Within r2SCAN, the (101) surface of C2O2N2Br2 (space group P21/c) (remark: on (101), next to C and O) is found to have a r2SCAN energy of H2 fragments coadsorbed on neighboring sites of -0.11 eV.
The (100) surface of Pb3Ti2O7 (space group Cmc21) was studied in r2SCAN (remark: on (100), next to O and Pb), where its r2SCAN energy of H2 fragments coadsorbed on neighboring sites equals 0.66 eV.
Within r2SCAN, a (110)-oriented surface of BaAuTl3 (space group I4mm, tetragonal) (remark: on (110), next to Au and Ba) is found to have a r2SCAN energy of H2 fragments coadsorbed on neighboring sites of 0.42 eV.
Within r2SCAN, a (11-21)-oriented surface of Mn3N (space group P6_322, hexagonal) (remark: on (11−21), next to Mn) is found to have a r2SCAN energy of H2 fragments coadsorbed on neighboring sites of -0.93 eV.
Within r2SCAN, a (1-10)-oriented surface of BaCa2Au4 (space group P-1, triclinic) (remark: on (1−10), next to Au, Ba and Ca) is found to have a r2SCAN energy of H2 fragments coadsorbed on neighboring sites of -0.35 eV.
Within r2SCAN, a (101)-oriented surface of ZrRhGe (space group Pnma, orthorhombic) (remark: on (101), next to Rh and Zr) is found to have a r2SCAN energy of H2 fragments coadsorbed on neighboring sites of -1.78 eV.
Within r2SCAN, a (11-20)-oriented surface of TiVO3 (space group R3c, rhombohedral) (remark: on (11−20), next to O, Ti and V) is found to have a r2SCAN energy of H2 fragments coadsorbed on neighboring sites of -0.51 eV.
Within r2SCAN, a (110)-oriented surface of SrCd (space group Pm-3m, cubic) (remark: on (110), next to Cd and Sr) is found to have a r2SCAN energy of H2 fragments coadsorbed on neighboring sites of -0.79 eV.
Within r2SCAN, a (130)-oriented surface of Zr3GeN (space group Cmcm, orthorhombic) (remark: on (130), next to Ge and Zr) is found to have a r2SCAN energy of H2 fragments coadsorbed on neighboring sites of -1.45 eV.
A (112)-oriented surface of HfCuSiAs (space group P4/nmm, tetragonal) was studied in r2SCAN (remark: on (112), next to Hf and Si), where its r2SCAN energy of H2 fragments coadsorbed on neighboring sites equals -0.90 eV.
The (100) surface of GdTiO3 (space group Pnma) was studied in r2SCAN (remark: on (100), next to Gd and Ti), where its r2SCAN energy of H2 fragments coadsorbed on neighboring sites equals -1.73 eV.
Within r2SCAN, a (110)-oriented surface of chalcopyrite BeSiAs2 (remark: on (110), next to As and Si) is found to have a r2SCAN energy of H2 fragments coadsorbed on neighboring sites of -1.28 eV.
Within r2SCAN, the (110) surface of Al2GeS (space group I-42d) (remark: on (110), next to Al and Ge) is found to have a r2SCAN energy of H2 fragments coadsorbed on neighboring sites of -0.99 eV.
The (11-20) surface of Ti3C2P (space group P63/mmc) was studied in r2SCAN (remark: on (11−20), next to C and Ti), where its r2SCAN energy of H2 fragments coadsorbed on neighboring sites equals -1.63 eV.
Within r2SCAN, a (101)-oriented surface of MoBe12 (space group I4/mmm, tetragonal) (remark: on the first side of (101), next to Be and Mo) is found to have a r2SCAN energy of H2 fragments coadsorbed on neighboring sites of -1.17 eV.
A (010)-oriented surface of Ti5TaC3 (space group C2/m, monoclinic) was studied in r2SCAN (remark: on (010), next to Ti), where its r2SCAN energy of H2 fragments coadsorbed on neighboring sites equals -2.26 eV.
A (11-20)-oriented surface of Zr6FeGa2 (space group P-62m, hexagonal) was studied in r2SCAN (remark: on the first side of (11−20), next to Fe and Zr), where its r2SCAN energy of H2 fragments coadsorbed on neighboring sites equals -1.73 eV.
A (111)-oriented surface of YCu2O4 (space group C2/c, monoclinic) was studied in r2SCAN (remark: on (111), next to O and Y), where its r2SCAN energy of H2 fragments coadsorbed on neighboring sites equals 0.77 eV.
A (100)-oriented surface of Ruddlesden-Popper Ca3Ru2O7 was studied in r2SCAN (remark: on (100), next to Ca and O), where its r2SCAN energy of H2 fragments coadsorbed on neighboring sites equals -0.07 eV.
The (011) surface of Pb5O4(SO4) (space group P21/c) was studied in r2SCAN (remark: on (011), next to O and Pb), where its r2SCAN energy of H2 fragments coadsorbed on neighboring sites equals -0.61 eV.
Within r2SCAN, a (100)-oriented surface of Y3BBr3 (space group I4_132, cubic) (remark: on (100), next to B and Y) is found to have a r2SCAN energy of H2 fragments coadsorbed on neighboring sites of -0.88 eV.
Within r2SCAN, a (10-11)-oriented surface of ordered Hf0.5Zr0.5 (space group P-6m2, hexagonal) (remark: on the Zr side of (10−11), next to Hf and Zr) is found to have a r2SCAN energy of H2 fragments coadsorbed on neighboring sites of -1.72 eV.
A (010)-oriented surface of Ag2CdGeTeSe3 (space group Cm, monoclinic) was studied in r2SCAN (remark: on (010), next to Ag, Cd and Se), where its r2SCAN energy of H2 fragments coadsorbed on neighboring sites equals 0.16 eV.
Within r2SCAN, a (10-10)-oriented surface of V2SiC (space group P6_3/mmc, hexagonal) (remark: on (10−10), next to V) is found to have a r2SCAN energy of H2 fragments coadsorbed on neighboring sites of 0.37 eV.
Within r2SCAN, a (221)-oriented surface of Ti8C3N2 (space group C2/m, monoclinic) (remark: on (221), next to Ti) is found to have a r2SCAN energy of H2 fragments coadsorbed on neighboring sites of -2.04 eV.
Within r2SCAN, a (01-12)-oriented surface of ordered ErTe0.5S0.5 (space group R3m, rhombohedral) (remark: on the Er side of (01−12), next to Er) is found to have a r2SCAN energy of H2 fragments coadsorbed on neighboring sites of -1.83 eV.
A (10-10)-oriented surface of Sm3Hg5In (space group P6_3/mcm, hexagonal) was studied in r2SCAN (remark: on (10−10), next to Hg and Sm), where its r2SCAN energy of H2 fragments coadsorbed on neighboring sites equals -0.23 eV.
Within r2SCAN, a (10-10)-oriented surface of Th2Mn12P7 (space group P-6, hexagonal) (remark: on the Mn2P side of (10−10), next to Mn) is found to have a r2SCAN energy of H2 fragments coadsorbed on neighboring sites of -1.44 eV.
Within r2SCAN, a (001)-oriented surface of WMn2B4 (space group Immm, orthorhombic) (remark: on (001), next to Mn) is found to have a r2SCAN energy of H2 fragments coadsorbed on neighboring sites of 0.19 eV.
Within r2SCAN, a (001)-oriented surface of La5RuTe4 (space group I4/m, tetragonal) (remark: on (001), next to La and Ru) is found to have a r2SCAN energy of H2 fragments coadsorbed on neighboring sites of -1.78 eV.
Within r2SCAN, a (010)-oriented surface of Ag2CdSnSe3S (space group Cm, monoclinic) (remark: on (010), next to Ag, Cd and Se) is found to have a r2SCAN energy of H2 fragments coadsorbed on neighboring sites of 0.09 eV.
Within r2SCAN, a (001)-oriented surface of Ta6Mo5Fe (space group Immm, orthorhombic) (remark: on the TaMo side of (001), next to Mo and Ta) is found to have a r2SCAN energy of H2 fragments coadsorbed on neighboring sites of -1.79 eV.